Calculated properties

## anatase TiO2:Be,Ta (1 Be and 2 Ta at Ti sites, 16-formula-unit cell), minimum-energy configuration among those examined, symmetry P1, at zero applied stress, ideal anatase axes ordered a ≤ b
LDA results
remark: not checked against measurements; the cell is polar, so this may be a frozen ferroelectric's response; includes local shifts around the defects
formal-charge ionic polarization: 5.8 μC/cm²

## coherent epitaxial Fe layer on clean ZrN(100)
r2SCAN+rVV10 results
biaxial misfit strain relative to the film's own bcc (100) plane (tensile positive): 13.4 %

## hydroxylated SiO2(101) in the α-cristobalite phase with 4.9 single (Q³) silanol sites per nm², MoO2Cl2 adsorbed on a full inhibitor layer of (dimethylamino)trimethylsilane (bound by SiMe3(NMe2) + H* → SiC3H9* + C2H7N; 2.5 per nm²), less one molecule per cell,, supercell area of 1.63 nm²
rev-vdW-DF2//r2SCAN+rVV10 results
remark: not checked against measurements
molecular ΔE_ads (negative for binding): -0.58 eV

## H at an interstitial site in amorphous In-Ga-Zn oxide (In:Ga:Zn = 1:4:1 at. ratio)
HSE06 (relaxed in HSE06) results
remark: a learned potential made the glass; not checked against measurements; the RPA puts such levels lower in energy; some of its traps are shallow in r2SCAN, and may ionise in a larger cell
σ[ε(+1/-1)], site-to-site: 0.18 eV
std. dev. of ε(+1/-1) across sites, each charge state taken after any hop to lower energy: 0.16 eV

## gaseous MnCp2, name: bis(cyclopentadienyl)manganese
ωB97M-V//ωB97X-D3(BJ) results
remark: not checked against measurements; a ground state's spin is unsure
electron affinity at the fixed neutral geometry: 0.13 eV

## amorphous Ga-Zn oxide (Ga:Zn = 1:1), O atom (bonded to 1 Ga and 2 Zn; 2.37 Å from the defect) at an O vacancy holding one H (charge +1; as H on metal; the missing O was bonded to 2 Ga and 2 Zn; nearest metals Zn at 1.8 Å, Zn at 2.0 Å, Ga at 2.5 Å, Zn at 3.0 Å and Ga at 3.0 Å)
r2SCAN results
remark: such values missed their lab check; a learned potential made the glass
nuclear quadrupole coupling constant C_Q of ¹⁷O: 5.71 MHz
η (EFG): 0.40

## thermal ALD of Rh on Rh(111) from Rh(acac)(cod), then H2, doses: 10 Pa for 2 s then 100 Pa for 10 s, with 5 s purges, acac: acetylacetonate, cod: 1,5-cyclooctadiene
a mean-field microkinetic model on optB88-vdW//rev-vdW-DF2 (worse than guessing on published processes) results
remark: this model missed its lab check; the model has no sink for the precursor's carbon, so any that stays limits growth; self-limited growth, with solid C favoured
net Rh loading per cycle at T = 300 °C: 0.33 atoms/nm²

## aqueous cleavage of the Si-O bond of Si(OH)2-O in the ring Si(OH)2O(Si(OH)2O)3 (a cluster model of SiO2) by HF2⁻, explicit solvation by 3 further H2O, 1 mol dm⁻³ etchant, by an associative mechanism
r2SCAN-D4/SMD//B3LYP-D4 results
remark: this method missed its lab check
ΔG of the reactant complex vs. separated reactants (25 °C): -34.3 kJ mol⁻¹
ΔG at 25 °C from the separated reactants to the first transition state (Si–F bond formation with hydrogen transfer): 13.5 kJ mol⁻¹
G(first intermediate, adduct) − G(separated reactants) at 25 °C: -12.9 kJ mol⁻¹
relative Gibbs energy of TS2 (hydrogen transfer, 25 °C, separated reactants as zero): 1.6 kJ mol⁻¹
ΔG of the second intermediate vs. separated reactants (adduct, 25 °C): -3.8 kJ mol⁻¹
ΔG(INT3, adduct) vs. separated reactants at 25 °C: 1.9 kJ mol⁻¹